orthorhombic NaScTiO4 (Pmc2_1)
functional: the study of doping limits (r2SCAN+rVV10, against HSE06's band edges)
n-type doping limit below the conduction-band bottom: 0.43 eV
p-type doping limit above the valence-band top: 2.25 eV
lower doping limit: 0.43 eV

monoclinic LaIn3S6 (P2_1/m)
functional: the study of doping limits (r2SCAN, against HSE06's band edges)
n-type doping limit below the conduction-band bottom: -0.04 eV

monoclinic Ag2HgGeTe2Se2 (C2)
functional: the study of doping limits (r2SCAN+rVV10, against HSE06's band edges)
n-type doping limit below the conduction-band bottom: 0.029 eV

monoclinic ordered GeTe0.5Se0.5 (Pm)
functional: the study of doping limits (r2SCAN+rVV10, against HSE06's band edges)
n-type doping limit below the conduction-band bottom: 0.45 eV
p-type doping limit above the valence-band top: -0.75 eV

orthorhombic barium thiosilicate (Pnma)
functional: the study of doping limits (r2SCAN, against HSE06's band edges)
n-type doping limit below the conduction-band bottom: 1.43 eV

ordered inverse spinel zinc orthotitanate
functional: the study of doping limits (r2SCAN, against HSE06's band edges)
n-type doping limit below the conduction-band bottom: 0.48 eV
p-type doping limit above the valence-band top: 1.96 eV
lower doping limit: 0.48 eV

stillwellite-type PrGeBO5 (P3_1)
functional: the study of doping limits (r2SCAN, against HSE06's band edges)
n-type doping limit below the conduction-band bottom: 1.84 eV
p-type doping limit above the valence-band top: 1.34 eV

BaSrLa4O8 (Pmc21)
functional: the study of doping limits (r2SCAN, against HSE06's band edges)
n-type doping limit below the conduction-band bottom: 0.39 eV
p-type doping limit above the valence-band top: 1.39 eV

Hf7SiO16 (Pc)
functional: the study of doping limits (r2SCAN, against HSE06's band edges)
n-type doping limit below the conduction-band bottom: 1.43 eV

defect chalcopyrite zinc aluminum selenide
functional: the study of doping limits (r2SCAN+rVV10, against HSE06's band edges)
n-type doping limit below the conduction-band bottom: 0.49 eV
p-type doping limit above the valence-band top: 0.86 eV
higher doping limit: 0.86 eV

monoclinic In2HfS3 (P2_1/m)
functional: the study of doping limits (r2SCAN+rVV10, against HSE06's band edges)
n-type doping limit below the conduction-band bottom: -0.26 eV
p-type doping limit above the valence-band top: -0.21 eV

rhombohedral ScInSe2 (R-3m)
functional: the study of doping limits (r2SCAN+rVV10, against HSE06's band edges)
n-type doping limit below the conduction-band bottom: 0.82 eV
p-type doping limit above the valence-band top: -1.07 eV

LiSrPrTeO6 (Cm)
functional: the study of doping limits (r2SCAN, against HSE06's band edges)
n-type doping limit below the conduction-band bottom: 2.60 eV
p-type doping limit above the valence-band top: 2.10 eV

tetragonal CuGa3P2Se2 (P-4m2)
functional: the study of doping limits (r2SCAN, against HSE06's band edges)
n-type doping limit below the conduction-band bottom: 0.68 eV
p-type doping limit above the valence-band top: -0.02 eV

rhombohedral ordered Mg0.25Cd0.75CO3 (R-3)
functional: the study of doping limits (r2SCAN, against HSE06's band edges)
n-type doping limit below the conduction-band bottom: 0.77 eV
p-type doping limit above the valence-band top: 0.51 eV

CaAs (P-62m)
functional: the study of doping limits (r2SCAN+rVV10, against HSE06's band edges)
n-type doping limit below the conduction-band bottom: -0.35 eV

orthorhombic perovskite potassium niobate
functional: the study of doping limits (r2SCAN, against HSE06's band edges)
n-type doping limit below the conduction-band bottom: -1.09 eV
p-type doping limit above the valence-band top: 1.17 eV

monoclinic zinc phosphorus trisulfide (C2/m)
functional: the study of doping limits (r2SCAN+rVV10, against HSE06's band edges)
n-type doping limit below the conduction-band bottom: 1.62 eV
p-type doping limit above the valence-band top: 0.38 eV

tetragonal ordered Mg0.5Cd0.5SnP2 (I-4)
functional: the study of doping limits (r2SCAN+rVV10, against HSE06's band edges)
n-type doping limit below the conduction-band bottom: 0.028 eV
p-type doping limit above the valence-band top: 0.51 eV

cubic perovskite potassium zinc fluoride
functional: the study of doping limits (r2SCAN, against HSE06's band edges)
n-type doping limit below the conduction-band bottom: 0.84 eV
p-type doping limit above the valence-band top: -0.87 eV

orthorhombic ordered CdTe0.75S0.25 (Pmm2)
functional: the study of doping limits (r2SCAN+rVV10, against HSE06's band edges)
n-type doping limit below the conduction-band bottom: -0.49 eV
p-type doping limit above the valence-band top: -0.22 eV
lower doping limit: -0.49 eV

CsLuHgTe3 (Cmcm)
functional: the study of doping limits (r2SCAN+rVV10, against HSE06's band edges)
n-type doping limit below the conduction-band bottom: 0.52 eV
p-type doping limit above the valence-band top: -0.42 eV

rhombohedral CdAlSbTe (R3m)
functional: the study of doping limits (r2SCAN+rVV10, against HSE06's band edges)
n-type doping limit below the conduction-band bottom: 0.39 eV
p-type doping limit above the valence-band top: 0.30 eV

CaAl2Si2-type BaMg2As2
functional: the study of doping limits (r2SCAN+rVV10, against HSE06's band edges)
n-type doping limit below the conduction-band bottom: -0.707 eV
p-type doping limit above the valence-band top: -0.05 eV